[GW (G₀W₀@PBE)] RuTiO₃ (Cc): computed E_gap = 1.4 eV
[LDA] Al₃Ru₂ (I4/mmm) (remark: doubtful): average DOS within approximately ±0.2 eV of the Fermi level = 0.291 states/eV per atom
[PBEsol] ZnCoTe₂ (P4̄m2): net magnetization = 0.0 Bohr magnetons per atom
[PBE] GaLaB₂O₆ (R3): G_VRH = 35.28 GPa, Hill Young's modulus E_H = 94.80 GPa, elastic constant C11 = 204.0 GPa, elastic constant C12 = 79.00 GPa, elastic constant C13 = 67.54 GPa